DFT results

monoclinic ZrO₂, Nb–H defect pair (Nb_Zr–Hᵢ), charge +1, spin 1/2, about C1 symmetry, nucleus: Zr with 7 O at 2.05 to 2.26 Å, 3.54 Å from the atom with the most spin by HSE (remark: hardly checked against measurements for such a metal; the isotropic part is numerically unsure by about 3 MHz; the isotropic part lacks core polarization) => smallest-magnitude principal value of the ⁹¹Zr hyperfine tensor -5.90 MHz, ⁹¹Zr principal hyperfine coupling constant of intermediate magnitude -6.81 MHz, largest-magnitude principal value of the ⁹¹Zr hyperfine tensor -7.85 MHz